tetragonal V2CN (P4/mmm, no. 123), tantalum on the vanadium site (next to 4 C and 2 N), 1-in-16 replacement by r2SCAN meta-GGA -> a-axis lattice constant 2.936 Å, unit cell dimension c 4.155 Å, average distance from the impurity site to the 6 nearest atoms 2.120 Å, volume change per atom 2.034 %
monoclinic ordered Ge0.5Si2.5N4 (Pm, no. 6), carbon on the nitrogen site (site 1 of 8), 1-in-24 replacement by DFT-LDA -> a-axis lattice constant 7.695 Å, b 2.923 Å, unit cell dimension c 7.718 Å, average distance from the impurity site to the 3 nearest atoms 1.802 Å, volume change per atom 0.952 %
tetragonal MgZn2O3 (I-4m2, no. 119), iron on the zinc site, 1-in-18 doping, with -2.4% equibiaxial strain parallel to (001) by GGA-PBEsol -> a-axis lattice constant 3.160 Å, unit cell dimension c 14.03 Å, average distance from the impurity site to the 4 nearest atoms 1.939 Å, volume change per atom 0.251 %
monoclinic WAsBr (Pm, no. 6) by PBE+D3(BJ) -> a-axis lattice constant 6.034 Å, b 3.258 Å, unit cell dimension c 12.39 Å, mass per unit volume 9.241 g/cm³, mean distance to the closest neighbouring atom 2.585 Å, ∠(a, c) of the conventional cell 91.64 deg